transition-state theory with Eckart tunneling on CCSD(T)//ωB97X-D3(BJ) predicts that the gas-phase conversion of GeCl$_{2}$F$_{2}$ to GeClF$_{3}$ via protonolysis by HF with release of HCl (remark: the same calculation in ωB97M-V missed its lab check on rates; its basis overbinds saddles with such heavy atoms, so the barrier is probably too low) has a log₁₀[k$_{∞}$(100 °C)/(cm³ molec⁻¹ s⁻¹)] of -28.4, a log₁₀[k$_{∞}$(200 °C)/(cm³ molec⁻¹ s⁻¹)] of -25.2, a log₁₀[k$_{∞}$(300 °C)/(cm³ molec⁻¹ s⁻¹)] of -23.0 and a log₁₀[k$_{∞}$(400 °C)/(cm³ molec⁻¹ s⁻¹)] of -21.5.
transition-state theory with Eckart tunneling on ωB97M-V//ωB97X-D3(BJ) gives the gas-phase insertion MoCp2Cl2 + SiCl2 → Mo(SiCl3)Cp2Cl (remark: this method missed its lab check on rates; spin-contaminated; may be far slower at low pressure) a log₁₀[k$_{∞}$(100 °C)/(cm³ molec⁻¹ s⁻¹)] of -17.9, a log₁₀[k$_{∞}$(200 °C)/(cm³ molec⁻¹ s⁻¹)] of -17.6, a log₁₀[k$_{∞}$(300 °C)/(cm³ molec⁻¹ s⁻¹)] of -17.4 and a log₁₀[k$_{∞}$(400 °C)/(cm³ molec⁻¹ s⁻¹)] of -17.2.
transition-state theory with Eckart tunneling on PBE0-D3(BJ)//ωB97X-D3(BJ) gives the vapor-phase ligand metathesis of PtF$_{6}$ with Ga(CH$_{3}$)$_{3}$ giving Pt(CH$_{3}$)F$_{5}$ and Ga(CH$_{3}$)$_{2}$F (remark: not checked against measurements; in ωB97M-V at 300 °C it's limited by collisions, so only an upper bound; a far lower saddle may exist; overstated, as the saddle lies below the reactants; strong spin-orbit coupling is left out) a log₁₀[k$_{∞}$(100 °C)/(cm³ molec⁻¹ s⁻¹)] of -9.6, a log₁₀[k$_{∞}$(200 °C)/(cm³ molec⁻¹ s⁻¹)] of -9.6, a log₁₀[k$_{∞}$(300 °C)/(cm³ molec⁻¹ s⁻¹)] of -9.5 and a log₁₀[k$_{∞}$(400 °C)/(cm³ molec⁻¹ s⁻¹)] of -9.5.
transition-state theory with Eckart tunneling on r2SCAN-D4//ωB97X-D3(BJ) predicts that the gas-phase ligand exchange Ni(acac)2 + AlH(CH3)2 → NiH(acac) + Al(acac)(CH3)2 (acac: acetylacetonate) (remark: not checked against measurements; in ωB97M-V at 300 °C it's limited by collisions, so only an upper bound; a ground state's spin is unsure; overstated, as the saddle lies below the reactants; a second search found a slower path, over a saddle) has a log₁₀[k$_{∞}$(100 °C)/(cm³ molec⁻¹ s⁻¹)] of -9.5, a log₁₀[k$_{∞}$(200 °C)/(cm³ molec⁻¹ s⁻¹)] of -9.4, a log₁₀[k$_{∞}$(300 °C)/(cm³ molec⁻¹ s⁻¹)] of -9.4 and a log₁₀[k$_{∞}$(400 °C)/(cm³ molec⁻¹ s⁻¹)] of -9.4.
transition-state theory with Eckart tunneling on PW6B95-D3(BJ)//ωB97X-D3(BJ) predicts that the gas-phase addition of HBr to WOCl$_{4}$ to form W(OH)BrCl$_{4}$ (remark: not checked against measurements; may be far slower at low pressure) has a log₁₀[k$_{∞}$(100 °C)/(cm³ molec⁻¹ s⁻¹)] of -24.7, a log₁₀[k$_{∞}$(200 °C)/(cm³ molec⁻¹ s⁻¹)] of -22.4, a log₁₀[k$_{∞}$(300 °C)/(cm³ molec⁻¹ s⁻¹)] of -20.8 and a log₁₀[k$_{∞}$(400 °C)/(cm³ molec⁻¹ s⁻¹)] of -19.7.
transition-state theory with Eckart tunneling on ωB97M-V//ωB97X-D3(BJ) predicts that the gas-phase conversion of WF$_{6}$ to W(CH$_{3}$CH$_{2}$O)F$_{5}$ via protonolysis by CH$_{3}$CH$_{2}$OH with release of HF (remark: this method missed its lab check on rates) has a log₁₀[k$_{∞}$(100 °C)/(cm³ molec⁻¹ s⁻¹)] of -21.9, a log₁₀[k$_{∞}$(200 °C)/(cm³ molec⁻¹ s⁻¹)] of -20.4, a log₁₀[k$_{∞}$(300 °C)/(cm³ molec⁻¹ s⁻¹)] of -19.4 and a log₁₀[k$_{∞}$(400 °C)/(cm³ molec⁻¹ s⁻¹)] of -18.6.
transition-state theory with Eckart tunneling on PBE0-D3(BJ)//ωB97X-D3(BJ) predicts that the gas-phase ligand exchange Al(CH3CH(CH3)O)(CH3)2 + GeH4 → AlH(CH3)2 + GeH3OCH(CH3)2 (remark: not checked against measurements; in ωB97M-V at 300 °C it's limited by the products' separation, so only an upper bound) has a log₁₀[k$_{∞}$(100 °C)/(cm³ molec⁻¹ s⁻¹)] of -25.3, a log₁₀[k$_{∞}$(200 °C)/(cm³ molec⁻¹ s⁻¹)] of -21.6, a log₁₀[k$_{∞}$(300 °C)/(cm³ molec⁻¹ s⁻¹)] of -19.2 and a log₁₀[k$_{∞}$(400 °C)/(cm³ molec⁻¹ s⁻¹)] of -17.9.
transition-state theory with Eckart tunneling on r2SCAN-D4//ωB97X-D3(BJ) predicts that the gas-phase protolysis WH2Cp2 + CH3C(O)OH → WH(CH3C(O)O)Cp2 + H2 (remark: the same calculation in ωB97M-V missed its lab check on rates) has a log₁₀[k$_{∞}$(100 °C)/(cm³ molec⁻¹ s⁻¹)] of -35.3, a log₁₀[k$_{∞}$(200 °C)/(cm³ molec⁻¹ s⁻¹)] of -30.9, a log₁₀[k$_{∞}$(300 °C)/(cm³ molec⁻¹ s⁻¹)] of -28.0 and a log₁₀[k$_{∞}$(400 °C)/(cm³ molec⁻¹ s⁻¹)] of -25.9.
transition-state theory with Eckart tunneling on PW6B95-D3(BJ)//ωB97X-D3(BJ) predicts that the vapor-phase ligand metathesis of SiHBr$_{3}$ with AlH$_{3}$ giving SiH$_{2}$Br$_{2}$ and AlH$_{2}$Br (remark: not checked against measurements; overstated, as the saddle lies below the reactants) has a log₁₀[k$_{∞}$(100 °C)/(cm³ molec⁻¹ s⁻¹)] of -13.3, a log₁₀[k$_{∞}$(200 °C)/(cm³ molec⁻¹ s⁻¹)] of -13.4, a log₁₀[k$_{∞}$(300 °C)/(cm³ molec⁻¹ s⁻¹)] of -13.4 and a log₁₀[k$_{∞}$(400 °C)/(cm³ molec⁻¹ s⁻¹)] of -13.4.
transition-state theory with Eckart tunneling on PW6B95-D3(BJ)//ωB97X-D3(BJ) gives the gas-phase ligand exchange MoHCp(CO)3 + Zn(C2H5)2 → Mo(C2H5)Cp(CO)3 + ZnH(C2H5) (remark: not checked against measurements; a lower saddle may exist) a log₁₀[k$_{∞}$(100 °C)/(cm³ molec⁻¹ s⁻¹)] of -40.7, a log₁₀[k$_{∞}$(200 °C)/(cm³ molec⁻¹ s⁻¹)] of -35.5, a log₁₀[k$_{∞}$(300 °C)/(cm³ molec⁻¹ s⁻¹)] of -32.0 and a log₁₀[k$_{∞}$(400 °C)/(cm³ molec⁻¹ s⁻¹)] of -29.6.
transition-state theory with Eckart tunneling on r2SCAN-D4//ωB97X-D3(BJ) predicts that the gas-phase oxidative addition Mo(EtCp)2 + CH3CH2I → Mo(C2H5)(EtCp)2I (remark: the same calculation in ωB97M-V missed its lab check on rates; needs a change of spin, so may be far slower; may be far slower at low pressure; a path in another spin may be far faster; backside and radical paths weren't searched) has a log10 of the HPL rate coefficient (cm³ molecule⁻¹ s⁻¹) on the singlet PES at 100 °C of -22.4, a log10 of the HPL rate coefficient (cm³ molecule⁻¹ s⁻¹) on the singlet PES at 200 °C of -21.3, a log10 of the HPL rate coefficient (cm³ molecule⁻¹ s⁻¹) on the singlet PES at 300 °C of -20.5 and a log10 of the HPL rate coefficient (cm³ molecule⁻¹ s⁻¹) on the singlet PES at 400 °C of -20.0.
transition-state theory with Eckart tunneling on PBE0-D3(BJ)//ωB97X-D3(BJ) predicts that the gas-phase ligand exchange SiF4 + BBr3 → SiBrF3 + BBr2F (remark: not checked against measurements) has a log₁₀[k$_{∞}$(100 °C)/(cm³ molec⁻¹ s⁻¹)] of -30.2, a log₁₀[k$_{∞}$(200 °C)/(cm³ molec⁻¹ s⁻¹)] of -26.8, a log₁₀[k$_{∞}$(300 °C)/(cm³ molec⁻¹ s⁻¹)] of -24.6 and a log₁₀[k$_{∞}$(400 °C)/(cm³ molec⁻¹ s⁻¹)] of -23.0.
transition-state theory with Eckart tunneling on PW6B95-D3(BJ)//ωB97X-D3(BJ) gives the gas-phase conversion of InH(CH$_{3}$)$_{2}$ to InH$_{2}$(CH$_{3}$) via protonolysis by H$_{2}$ with release of CH$_{4}$ (remark: the same calculation in ωB97M-V missed its lab check on rates) a log₁₀[k$_{∞}$(100 °C)/(cm³ molec⁻¹ s⁻¹)] of -31.1, a log₁₀[k$_{∞}$(200 °C)/(cm³ molec⁻¹ s⁻¹)] of -27.2, a log₁₀[k$_{∞}$(300 °C)/(cm³ molec⁻¹ s⁻¹)] of -24.6 and a log₁₀[k$_{∞}$(400 °C)/(cm³ molec⁻¹ s⁻¹)] of -22.7.
transition-state theory with Eckart tunneling on CCSD(T)//ωB97X-D3(BJ) (ωB97X-V for some structures) predicts that the vapor-phase ligand metathesis of WH$_{2}$(O)Cl$_{2}$ with SiH$_{4}$ giving WH$_{3}$(O)Cl and SiH$_{3}$Cl (remark: not checked against measurements; its basis overbinds saddles with such heavy atoms, so the barrier is probably too low) has a log₁₀[k$_{∞}$(100 °C)/(cm³ molec⁻¹ s⁻¹)] of -24.4, a log₁₀[k$_{∞}$(200 °C)/(cm³ molec⁻¹ s⁻¹)] of -22.1, a log₁₀[k$_{∞}$(300 °C)/(cm³ molec⁻¹ s⁻¹)] of -20.5 and a log₁₀[k$_{∞}$(400 °C)/(cm³ molec⁻¹ s⁻¹)] of -19.5.
transition-state theory with Eckart tunneling on CCSD(T)//ωB97X-D3(BJ) predicts that the gas-phase conversion of VOCl$_{3}$ to VO(NH$_{2}$NH)Cl$_{2}$ via protonolysis by N$_{2}$H$_{4}$ with release of HCl (remark: the same calculation in ωB97M-V missed its lab check on rates; overstated, as the saddle lies below the reactants; its basis overbinds saddles with such heavy atoms, so the barrier is probably too low) has a log₁₀[k$_{∞}$(100 °C)/(cm³ molec⁻¹ s⁻¹)] of -13.4, a log₁₀[k$_{∞}$(200 °C)/(cm³ molec⁻¹ s⁻¹)] of -13.8, a log₁₀[k$_{∞}$(300 °C)/(cm³ molec⁻¹ s⁻¹)] of -14.1 and a log₁₀[k$_{∞}$(400 °C)/(cm³ molec⁻¹ s⁻¹)] of -14.2.
transition-state theory with Eckart tunneling on ωB97M-V//ωB97X-D3(BJ) gives the gas-phase protolysis Si(OCH3)4 + HCOOH → Si(OCH3)3(OCHO) + CH3OH (remark: this method missed its lab check on rates) a log₁₀[k$_{∞}$(100 °C)/(cm³ molec⁻¹ s⁻¹)] of -21.5, a log₁₀[k$_{∞}$(200 °C)/(cm³ molec⁻¹ s⁻¹)] of -20.3, a log₁₀[k$_{∞}$(300 °C)/(cm³ molec⁻¹ s⁻¹)] of -19.4 and a log₁₀[k$_{∞}$(400 °C)/(cm³ molec⁻¹ s⁻¹)] of -18.8.